| formula | symmetry | system | method | remark | substitution energy E_sub [eV] |
|---|---|---|---|---|---|
| Cu₃SbS₄ | Pmn2₁ | cobalt substitutional on copper (site 1 of 2), 1 of 12 replaced | r²SCAN | - | 0.47 |
| Ru₃Nb₂Ca | P4/mmm | tungsten substitutional on niobium, 1 of 8 replaced | PET-OMat-S (machine-learned potential) | - | 0.93 |
| Co₈MoTaTi₂ | Pmm2 | hafnium substitutional on titanium (next to 12 Co, 2 Ta and 2 Ti), 1 of 4 replaced | r²SCAN | doubtful | -0.14 |
| VCrIr6 | P-6m2 | Fe substituting for Ir (site 2 of 2), 1 in 18 | GGA-PBEsol | - | 0.30 |
| dimagnesium silicate | Cmc2₁ | iridium substitutional on magnesium (4-fold site), 1 of 12 replaced | r2SCAN+rVV10 | - | 7.55 |
| YFe6Si6 | P6/mmm | Sn substituting for Si (site 2 of 3), 1 in 18 | GGA-PBEsol | - | 1.64 |
| β-ZnP2 | P21/c | Hg substituting for Zn (site 2 of 2), 1 in 16 | OFR2 | doubtful: it includes the strain energy of another functional's geometry | 0.92 |
| RhKRb₂F₆ | Fm3̄m | silver substitutional on potassium, 1 of 4 replaced | r2SCAN+rVV10+SOC | - | 3.81 |
| TiBe | Pm3̄m | copper substitutional on titanium, 1 of 32 replaced | MACE-MPA-0+D3(BJ) (machine-learned potential) | - | 0.62 |
| AlGaZn₂Ca | I4̄m2 | indium substitutional on zinc, 1 of 10 replaced | r²SCAN | - | 0.21 |
| cubic barium tin oxide | - | silicon substitutional on tin, 1 of 8 replaced | vdW-DF-cx | doubtful: it includes the strain energy of another functional's geometry | -1.70 |
| TiHf₂SSe₅ | P3m1 | chlorine substitutional on sulfur, 1 of 4 replaced | rVV10 | - | 0.00 |
| FeRbS₂O₈ | P3̄ | fluorine substitutional on oxygen (4-fold site), 1 of 24 replaced | r2SCAN+rVV10 | not the ground state | -0.17 |
| AlCr₃Nb₂ | R3̄m | indium substitutional on aluminum, 1 of 4 replaced | GGA-PBEsol | - | 1.79 |
| TiPd2Zn | I4/mmm | Zr substituting for Ti, 1 in 8 | PET-OMat-S (machine-learned potential) | - | -0.15 |
| Al₂Ga₄P₃Sb₃ | Pm | boron substitutional on gallium (next to 1 P and 3 Sb), 1 of 8 replaced | HSE | - | 1.21 |